1. bare Cu(111) vs. a-SiO<sub>2</sub> (4.1 OH/nm²), initial uptake of HfI4 after the inhibitor trimethoxy(propyl)silane (100 Pa; a layer with a one-molecule gap in each cell wherever it stays), at 10 Pa precursor: transition-state theory on optB88-vdW//r2SCAN+rVV10 (no better than guessing on published processes) (remark: r2SCAN+rVV10 missed its lab check on sticking probabilities; first steps on ideal surfaces, not a film's selectivity; one patch of a glass that a learned potential made; the reference surface relaxed to a lower form; the slab has a lower form; this approach missed its lab check on selectivity; uptake on Cu(111) may be too high) log10 of the uptake rate on Cu(111) over that on SiO2 (150 °C) 0.0, log10 of the uptake rate on Cu(111) over that on SiO2 (250 °C) 0.0, log10 of the uptake rate on Cu(111) over that on SiO2 (350 °C) -0.8